K3 Mo1 N3 (Cmcm)
functional: DFT (r2SCAN)
electron mass (along c): 0.22 m_e
electron mass (along b): 2.4 m_e
electron mass (along a): 3.1 m_e

melilite-type Eu2MgSi2O7
functional: DFT (r2SCAN)
electron mass (in the ab plane): 0.49 m_e
electron mass (along c): 0.56 m_e

Mg1 O12 S3 Sn1 (R3c)
functional: DFT (r2SCAN)
electron mass (in the ab plane): 0.52 m_e
electron mass (along c): 0.54 m_e

Br2 I4 Np1 Tl2 (C2/m)
functional: r²SCAN+rVV10
electron mass (at 21° from the normal to the ab plane): 8.9 m_e
electron mass (along b): 19 m_e
electron mass (along [10−1]): 36 m_e

O4 V1 W1 (P-1)
functional: r²SCAN+U
electron mass (at 9° from c): 1.1 m_e
electron mass (at 9° from the normal to the bc plane): 3.2 m_e
electron mass (normal to the ac plane): 31 m_e

K3Na3HgF8 (R-3m)
functional: DFT (r2SCAN)
electron mass (in the ab plane): 0.89 m_e
electron mass (along c): 0.96 m_e

Na2Y2ZrSe6 (C2/m)
functional: r²SCAN+rVV10
electron mass (along b): 0.55 m_e
electron mass (at 3° from a): 0.58 m_e
electron mass (at 3° from the normal to the ab plane): 1.0 m_e

MgIBr (C2/m)
functional: r²SCAN+rVV10
electron mass (at 3° from the normal to the bc plane): 0.39 m_e
electron mass (across that direction): 0.28 m_e

TlTm2CuS4 (Cmcm)
functional: DFT (r2SCAN)
electron mass (along a): 0.29 m_e
electron mass (along b): 0.86 m_e
electron mass (along c): 6.2 m_e

H2 Mg3 Na1 O12 P3 (C2/c)
functional: DFT (r2SCAN)
electron mass (at 11° from a): 0.45 m_e
electron mass (along b): 0.48 m_e
electron mass (at 11° from the normal to the ab plane): 0.51 m_e

C4H16B2N2 (P-1)
functional: r²SCAN+rVV10
electron mass (at 21° from b): 0.94 m_e
electron mass (at 12° from c): 1.3 m_e
electron mass (at 7° from the normal to the bc plane): 6.0 m_e

Ac1 Br1 S1 (P2_1/c)
functional: r²SCAN+rVV10
electron mass (at 3° from c): 0.49 m_e
electron mass (along b): 1.0 m_e
electron mass (at 3° from the normal to the bc plane): 7.9 m_e